First-principles data

| formula | case | method | remark | reactant adsorption energy (negative if bound) [eV] |
|---|---|---|---|---|
| SiO2(101) (α-cristobalite, 4.9 single silanols/nm²) | reaction O-AlMeCl* + H → O-AlMe* + HCl (ligand's removal by a hydrogen atom; following O-H* + AlMe2Cl → O-AlMeCl* + CH4; the grafted Al is bonded to one O and one OH of the surface), A_cell = 1.63 nm² | r2SCAN+rVV10 | not checked against measurements; no other adsorption site was searched | -0.09 |